According to r2SCAN meta-GGA, TaFe<sub>4</sub>Ni (space group F-43m, cubic) has a wavelength of the reflectance dip of 390 nm and a minimum reflectance of the dip of 45 %.
According to r2SCAN+rVV10, RbKPuCl<sub>6</sub> (space group P-31c, trigonal) has a saturation magnetization of 0.15 T.
At the r2SCAN meta-GGA level, ScFe6Ga6 (space group Immm) shows an unscreened Drude ħω_p of 3.18 eV, a smallest principal Drude plasma energy ħω_p of 2.56 eV, a lowest plasmon frequency of 16.44 eV, a localised surface plasmon Q factor (−ε<sub>1</sub>/ε<sub>2</sub>) for 633 nm light of 0.05, a solar absorptance α<sub>s</sub> (opaque) of 42 % and a visible transmittance T<sub>vis</sub> at a film thickness of 10 nm of 24 %.
According to r2SCAN meta-GGA, Ba3Al2(HPO3)6 (space group R-3) has an electron DOS effective mass of 1.3 mₑ, an effective density of states in the conduction band at room temperature of 3.6e+19 cm⁻³, an energy separation between the two lowest conduction bands of 0.74 eV, an effective hole mass of 5.6 mₑ, a hole density-of-states effective mass of 4.4 mₑ and a valence band effective density of states N<sub>v</sub> at room temperature of 2.3e+20 cm⁻³.